Ge3Si3N8 (R3); PBE0@PBE; calculated band gap 5.06 eV